Compound & Case & Functional & Remark & Result \\
\hline
La_Ti in the TiN(001)/a-HfO$_2$/TiN(001) stack & mixed N/O site (5 N, 1 O), 0.7 Å from the electrode's outermost plane at interface 1, 8.6×10¹³ cm⁻² & HSE06 & one site in one model; a hybrid's energy for a metal is a doubtful reference; not checked against measurements & formation energy at the electrode's Fermi level (against double hcp La and hcp Ti) 1.64 eV \\
interstitial fluorine in a stack of a-HfO$_2$ and a-SiO$_2$ between (001)-oriented TiN electrodes, enriched by 1.7 O atoms per nm² & 2.6 Å inside the electrode from interface 1 (with the amorphous HfO2), 8.6×10¹³ per cm² & HSE06 & one site in one model; not checked against measurements & formation energy at the electrode's Fermi level (against F2 molecules) 1.97 eV \\